First-principles data

LaMoN₂ (P4/mmm, no. 123) was studied in vdW-DF-C09, where its DOS near EF (about ±0.2 eV) equals 0.336 states/eV per atom and its Fermi velocity averaged over the Fermi surface equals 6.507 10⁵ m/s.

Cr3Si-type Nb₃Sb (+1.2% biaxial strain in the (110) plane) was studied in HSE06, where its DOS near EF (about ±0.2 eV) equals 0.296 states/eV per atom, its strain energy Es equals 5.394 meV per atom and its average in-plane stress (tensile positive) equals 3.841 GPa.

Lu2AlSi2 (Immm) was studied in r2SCAN, where its DOS near EF (about ±0.2 eV) equals 0.420 states/eV per atom.

Ti₂PtIrCu₂Al₂ (P-4m2, no. 115) was studied in LDA (remark: doubtful: the average over energy may be far from the value at the Fermi level itself, and can even change the other way), where its DOS near EF (about ±0.2 eV) equals 0.636 states/eV per atom.

Within LDA (VWN), tantalum(IV) telluride (P6₃/mmc, no. 194) (on the lattice of VTe2) is found to have a DOS near EF (about ±0.2 eV) of 0.818 states/eV per atom.

Cd₂Pb₂AsP₂Sb (C2, no. 5) was studied in SCAN+rVV10, where its DOS near EF (about ±0.2 eV) equals 0.042 states/eV per atom.

Within rev-vdW-DF2, Nb₂WSi₆ (C222, no. 21) is found to have a DOS near EF (about ±0.2 eV) of 0.296 states/eV per atom.

K₃BiSe₄ (C2/m, no. 12) (on the lattice of Ag3BiSe4) was studied in GAM, where its DOS near EF (about ±0.2 eV) equals 1.078 states/eV per atom.

Within HSE06, Cs₂NaCdF₆ (Fm-3m, no. 225) (+2.4% biaxial strain in the (001) plane) is found to have a DOS near EF (about ±0.2 eV) of 0.537 states/eV per atom, a strain energy Es of -0.998 meV per atom and an average in-plane stress (tensile positive) of 1.038 GPa.

In₂Al₂N₃As (Pmm2, no. 25) (on the lattice of Ga2Al2N3As) was studied in mTASK, where its DOS near EF (about ±0.2 eV) equals 0.056 states/eV per atom.

Within LAK, ScHfP₂ (R-3m, no. 166) is found to have a DOS near EF (about ±0.2 eV) of 0.333 states/eV per atom and a Fermi velocity averaged over the Fermi surface of 7.221 10⁵ m/s.

Within LDA, Hf₂SiB₆ (P6/mmm, no. 191) is found to have a DOS near EF (about ±0.2 eV) of 0.194 states/eV per atom.

Mg₂Pd (P-3m1, no. 164) was studied in HSE06, where its DOS near EF (about ±0.2 eV) equals 0.320 states/eV per atom.

Within rVV10, MoMn₂Al (Fm-3m, no. 225) (-4.5% biaxial strain in the (001) plane, other dimensions held) is found to have a DOS near EF (about ±0.2 eV) of 0.813 states/eV per atom, a Fermi velocity averaged over the Fermi surface of 2.450 10⁵ m/s, a spin polarisation near the Fermi level of -58.88 %, a largest local spin magnetic moment μ_spin of 0.583 μ_B, a strain energy Es of 92.66 meV per atom and an average in-plane stress (tensile positive) of -28.05 GPa.

Within MS-PBEl, BaAu2GaGe (I-4m2) is found to have a DOS near EF (about ±0.2 eV) of 0.443 states/eV per atom.

Within rVV10, TaMo₂S₅Se (P3m1, no. 156) is found to have a DOS near EF (about ±0.2 eV) of 0.292 states/eV per atom, a Voigt–Reuss–Hill shear modulus of 33.10 GPa, an E_Hill of 82.94 GPa, an elastic stiffness constant C11 of 191.8 GPa, an elastic stiffness constant C12 of 56.85 GPa and an elastic stiffness constant C13 of 15.21 GPa.

BaAgO₂ (Cmmm, no. 65) (on the lattice of SrAgO2) was studied in SCAN, where its DOS near EF (about ±0.2 eV) equals 0.359 states/eV per atom.

Within r2SCAN, BaSc₂Y (P4/mmm, no. 123) is found to have a DOS near EF (about ±0.2 eV) of 1.964 states/eV per atom, a Fermi velocity averaged over the Fermi surface of 1.845 10⁵ m/s, a direction-averaged Drude plasma frequency of 2.583 eV, an intraband plasma energy for polarisation parallel to the basal plane of 2.976 eV, an intraband plasma energy for polarisation parallel to the c axis of 1.518 eV and a mean ρ0 × λ over crystal directions of 16.31 10⁻¹⁶ Ω m².

Within optB88-vdW, NbIrAgAl (F-43m, no. 216) is found to have a DOS near EF (about ±0.2 eV) of 0.369 states/eV per atom, a Fermi velocity averaged over the Fermi surface of 1.714 10⁵ m/s, an elastic stiffness constant C11 of 180.1 GPa, an elastic stiffness constant C12 of 182.5 GPa and an elastic stiffness constant C44 of 49.41 GPa.

Within PBEsol+SOC, LaOs₂Si₂ (I4/mmm, no. 139) is found to have a DOS near EF (about ±0.2 eV) of 0.508 states/eV per atom.

Within LDA, Sr2ZrNbO6 (Pm) (on the lattice of Sr2ZrTiO6) is found to have a DOS near EF (about ±0.2 eV) of 0.359 states/eV per atom.

Within LDA, Hf₂MnRu (Fm-3m, no. 225) (on the lattice of Ta2MnRu) is found to have a DOS near EF (about ±0.2 eV) of 0.809 states/eV per atom, a Fermi velocity averaged over the Fermi surface of 4.033 10⁵ m/s and a largest local spin magnetic moment μ_spin of 0.001 μ_B.

TiMoAl (P6₃/mmc, no. 194) (on the lattice of TiNbAl) was studied in WC, where its DOS near EF (about ±0.2 eV) equals 0.617 states/eV per atom.

SrMg₂CuGa (I4mm, no. 107) was studied in r2SCAN, where its DOS near EF (about ±0.2 eV) equals 0.659 states/eV per atom, its direction-averaged Drude plasma frequency equals 5.680 eV, its intraband plasma energy for polarisation parallel to the basal plane equals 5.453 eV, its intraband plasma energy for polarisation parallel to the c axis equals 6.109 eV, its mean ρ0 × λ over crystal directions equals 10.45 10⁻¹⁶ Ω m² and its ρ0λ within the basal plane equals 10.13 10⁻¹⁶ Ω m².